DFT results

crystal, space group, case, functional, remark, result
ScGaAl₂N₄, Pm, "+4.5% (010) biaxial strain, out-of-plane dimension fixed", DFT (r2SCAN), without LO-TO splitting, highest Γ-point phonon frequency 671 cm-1
Cu₂AuBi, F4̄3m, -, DFT (PBEsol), "doubtful: the k-mesh, or the interpolation on it, may be too coarse", electronic DOS in a window of about ±0.2 eV centered on the Fermi energy 0.473 states/eV per atom; average Fermi velocity 7.371 10⁵ m/s
HfZrSe₂Te₂, P3̄m1, -1.5% (0001) biaxial strain, r2SCAN+D3(BJ), -, unit-cell parameter a 3.806 Å; cell length c 13.06 Å; ρ_calc 6.922 g cm⁻³; average nearest-neighbour interatomic distance 2.774 Å; minimum distance from Te to its nearest neighbors 2.851 Å; longest Te bond length in the first coordination shell 2.851 Å
ZnSiBi2, P4/mmm, -, DFT (r2SCAN), doubtful: it includes the strain energy of another functional's geometry, formation energy 0.54 eV/atom
InCuNiSn, Pmm2, -, DFT (PBEsol), -, ρ_calc 8.725 g cm⁻³; average nearest-neighbour interatomic distance 2.601 Å; unit-cell parameter a 3.866 Å; unit cell dimension b 5.668 Å; cell length c 6.179 Å; mean distance between the indium site and the 12 closest atoms 3.000 Å
Au₃In₂Sn₃, Pm, -1.2% (010) biaxial strain, DFT (PBE), -, unit-cell parameter a 6.748 Å; unit cell dimension b 4.035 Å; cell length c 7.520 Å; ρ_calc 9.802 g cm⁻³; average nearest-neighbour interatomic distance 2.866 Å; minimum distance from Sn to its nearest neighbors 2.788 Å
YCrO4, I41/a, "+2% biaxial strain in the (001) plane, other dimensions held", SCAN, -, electronic DOS in a window of about ±0.4 eV centered on the Fermi energy 0.236 states/eV per atom; degree of spin polarisation around EF 99.99 %; maximum spin magnetic moment on a single atom 1.012 μ_B
Cd₂HgTe₃, Imm2, -, DFT (PBE), -, unit-cell parameter a 4.695 Å; unit cell dimension b 14.07 Å; cell length c 6.632 Å; ρ_calc 6.126 g cm⁻³; average nearest-neighbour interatomic distance 2.871 Å
MoW3Se8, -, "sheet, on the lattice of MoW3S8", HSEsol, -, calculated minimum direct band gap 1.964 eV
Cs₂Pb₂Cl₃Br₃, P4̄m2, -, DFT (PBE), -, hole conductivity effective mass (directional harmonic mean) 0.199 m_0
4H-germanium, -, -2.4% (0001) biaxial strain, DFT (PBE), -, ΔE vs. the undeformed cell 13.49 meV/atom; mean in-plane stress σ∥ (positive = tensile) -3.978 GPa
TiWCP, P-6m2, -, DFT (PBEsol), -, cell volume per atom 12.3 Å³/atom
TaVSe₅, I4mm, -, DFT (PBE), -, unit-cell parameter a 6.665 Å; cell length c 11.94 Å; ρ_calc 3.927 g cm⁻³; average nearest-neighbour interatomic distance 2.377 Å; minimum distance from Se to its nearest neighbors 2.348 Å; longest Se bond length in the first coordination shell 2.483 Å
Ta2PdS6, -, "sheet, +3.2% biaxial strain in its plane", CHGNet 0.3.0 (machine-learned potential), -, ΔE vs. the undeformed cell 13.16 meV/atom; mean in-plane stress (σxx + σyy)/2 (negative in compression) 1.830 N/m
LaMn₅P₃, Cmcm, -, DFT (PBE), -, cell volume per atom 14.1 Å³/atom
ruthenium(VIII) oxide, C2/c, -0.75% (100) biaxial strain, HSEsol, -, calculated bandgap energy 3.46 eV